Computed values

Formula; Space group; Case; Functional; Remark; Result
GaAlPAs; P3m1; neutral antisite Al on the P sublattice, supercell size: 36 atoms; DFT-r2SCAN; doubtful: the moment doesn't fit the electron count, so bands are partly filled on this k-mesh; "calculated widest gap near the Fermi level 0.712 eV; calculated gap between filled and empty levels 0.000 eV"
Ag5Al(11-20) surface; P-3m1; 8.7 Å thick film; PET-OMat-S (machine-learned potential); -; surface energy 0.8 J/m²
Cd2Zn2SeTe3; P-4m2; Cl replacing Te (next to 2 Cd and 2 Zn), 1 in every 12 substituted; rev-vdW-DF2; -; "calculated widest gap near the Fermi level 0.344 eV; calculated gap between filled and empty levels 0.000 eV"
La2CoAlO6; R-3; Zn replacing Co, 1 in every 4 substituted; DFT-r2SCAN; -; "lattice constant a 5.478 Å; lattice constant c 13.20 Å; mean distance from the doped site to its 6 nearest neighbours 2.062 Å; change in volume per atom 4.771 %"
MgB7; C2/m; Te replacing Mg (12-fold site), 1 in every 8 substituted; r²SCAN+rVV10; -; substitution energy 8.8 eV
PtNi5; P4/mmm; -; DFT-HSE06; -; calculated band gap 0.0 eV
CdSnBi2; I-42d; -; PET-OMAD-S (machine-learned potential); -; bulk modulus 36 GPa
FePt3; P4/mmm; W replacing Fe, 1 in every 8 substituted; DFT-r2SCAN; -; "density of states within about 0.4 eV of the Fermi level 0.698 states/eV per atom; spin polarisation near the Fermi level -4.78 %; net spin moment of the cell 5.209 μB; largest spin moment on one atom 3.630 μB"
MoNi2Zn(110) surface; P4/mmm; 9.3 Å thick film; DFT (LDA); -; density of states within about 0.2 eV of the Fermi level 0.777 states/eV per atom
CuC4N2H4Cl2; C2/m; two-dimensional crystal, 3-layer slab; HISS; -; magnetic moment 0.1 μB per atom
Cs2KMoBrCl5; I4mm; -; DFT-PBEsol; -; formation energy -1.6 eV per atom
BeCdSn2P4; I-4; -; DFT-r2SCAN; doubtful; electron effective mass 0.26 electron masses
La3Cu2Zn7; C2/m; -; DFT-PBEsol; doubtful: it relaxed to a cell whose proportions differ from the given one's by over 8%; volume 18 Å³ per atom
SrRhO6At; P312; -; BEEF-vdW; -; "calculated widest gap near the Fermi level 1.164 eV; calculated gap between filled and empty levels 0.383 eV"
Cd2Mn3O8; C2/m; -; DD-r²SCANH; not the ground state; "calculated widest gap near the Fermi level 3.062 eV; calculated gap between filled and empty levels 3.062 eV; largest spin moment on one atom 2.988 μB"
Cs2Ti2TeSe3; P1; -; DFT-PBEsol; -; "shear modulus (Hill average) 6.39 GPa; Young's modulus (Hill average) 16.68 GPa; highest zone-centre vibration of the computed cell 353.2 cm⁻¹; largest spin moment on one atom 0.805 μB; energy of mixing from CsTiTe2 and CsTiSe2 in the C2/c structure 2.441 meV/atom; Poisson's ratio (Hill average) 0.305"
Ag12InAl3; P4/mmm; neutral Ag vacancy (site 1 of 5), 32-atom supercell, referenced to the pure elements; TM; doubtful: it includes the strain energy of another functional's geometry; formation energy 1.0 eV
NbVO5(010) surface; P21/m; 9.2 Å thick film; PBEsol+U; -; ionization energy 6.4 eV
CrHfCN; P4/mmm; F replacing C, 1 in every 8 substituted; DFT-PBEsol; -; "lattice constant a 3.160 Å; lattice constant c 4.279 Å; mean distance from the doped site to its 6 nearest neighbours 2.355 Å; change in volume per atom 1.308 %"
ZrMo3C2N2(010) surface; C2/m; 7.4 Å thick film; DFT-HSE06; -; calculated band gap 0.0 eV
Mg2In9Sn; P4/mmm; neutral In vacancy (site 2 of 4), supercell size: 24 atoms; DFT-r2SCAN; -; "mean outward shift of the defect site's first shell of neighbours -0.074 Å; largest shift of a host atom 0.202 Å"
Ca2AuGe2(010) surface; C2/m; 8.9 Å thick film; DFT-r2SCAN; -; surface energy 1.1 J/m²
perovskite ZnGeO3(100) surface; Pnma; 10.1 Å thick film; DFT-PBEsol; -; calculated smallest direct gap 1.562 eV
KAgCl3; C2/c; neutral Cl vacancy (2-fold site), 30-atom cell; DFT-r2SCAN; doubtful; net spin moment of the cell 1 μB
ScZr2Al; P4/mmm; neutral Zr vacancy, 32-atom cell; DFT-r2SCAN; -; density of states within about 0.4 eV of the Fermi level 0.988 states/eV per atom
BaSrNi2O6; P-6m2; -; DFT-r2SCAN; -; formation energy -1.9 eV per atom
CoSnF6(10-10) surface; R-3; 4.5 Å thick film; HSE12; -; largest spin moment on one atom 2.728 μB
Ta4Nb3V; P4/mmm; neutral Nb vacancy (14-fold site), 32-atom supercell, referenced to the pure elements; DFT-r2SCAN; -; formation energy 3.2 eV
YZr2N3; P-3m1; -; DFT-PBEsol; -; calculated band gap 0.0 eV
MgTl2SiSe4; I-42m; -; HSEsol; -; calculated band gap 1.1 eV
CoNi2Al2; I4/mmm; -; MACE-MPA-0 (machine-learned potential); -; bulk modulus 165 GPa
Pt8Al; I4/mmm; -; r²SCAN+SOC; doubtful: it includes the strain energy of another functional's geometry; formation energy -0.3 eV per atom